CaCu3 (R-3m), (11-20) surface, 8.2 Å film by PBEsol => E_surf 1.2 J m-2